DFT results

Task: estimate the r2SCAN meta-GGA result for VBiSr$_2$O$_6$ (Cmc2$_1$).
Answer: hole mass (along c) 1.8 m_e, hole mass (along b) 17 m_e and hole mass (along a) 33 m_e

Q: What does r2SCAN+rVV10 give for PaSr$_2$K$_3$S$_6$ (C2/m)?
A: The hole mass (at 3° from a) is 1.8 m_e, the hole mass (along b) is 2.4 m_e and the hole mass (at 3° from the normal to the ab plane) is 13 m_e.

Task: estimate the r2SCAN+rVV10 result for TcAuBr$_6$ (C2/m).
Answer: hole mass (along b) 1.1 m_e, hole mass (at 11° from c) 1.8 m_e and hole mass (at 11° from the normal to the bc plane) 10 m_e

Task: estimate the r2SCAN+rVV10 result for Au$_2$Rb$_6$H$_3$Br (C2/m).
Answer: hole mass (at 10° from c) 1.9 m_e, hole mass (along b) 3.3 m_e and hole mass (at 10° from the normal to the bc plane) 5.3 m_e

Task: estimate the r2SCAN meta-GGA result for Pd$_2$RbS$_3$ (R-3m).
Answer: hole mass (in the ab plane) 2.4 m_e and hole mass (along c) 5.4 m_e

Task: estimate the r2SCAN+rVV10 result for IrLa$_6$Cl$_{11}$ (C2/m).
Answer: hole mass (along c) 1.8 m_e and hole mass (normal to the bc plane) 46 m_e

Task: estimate the r2SCAN meta-GGA result for GaCs$_2$F$_5$ (P4/mmm).
Answer: hole mass (in the ab plane) 14 m_e and hole mass (along c) 7.3 m_e

Q: What does r2SCAN meta-GGA give for AgCaSeF (P4/nmm)?
A: The hole mass (in the ab plane) is 0.63 m_e.

Task: estimate the r2SCAN meta-GGA result for Rh$_2$ScLi$_3$O$_6$ (C2/m).
Answer: hole mass (at 26° from [101]) 2.6 m_e, hole mass (along b) 2.7 m_e and hole mass (at 15° from [10−1]) 10 m_e

Task: estimate the r2SCAN meta-GGA result for VFeKS$_3$ (P2$_1$/m).
Answer: hole mass (along b) 0.98 m_e and hole mass (along a) 2.7 m_e

Task: estimate the r2SCAN+U+rVV10 result for Fe$_2$TlNaI$_8$ (C2/m).
Answer: hole mass (along b) 2.5 m_e, hole mass (at 17° from [10−1]) 4.4 m_e and hole mass (at 21° from the normal to the ab plane) 6.8 m_e

Q: What does r2SCAN meta-GGA give for Li$_2$Na$_3$IO$_6$ (C2/m)?
A: The hole mass (at 3° from c) is 3.2 m_e, the hole mass (along b) is 15 m_e and the hole mass (at 3° from the normal to the bc plane) is 36 m_e.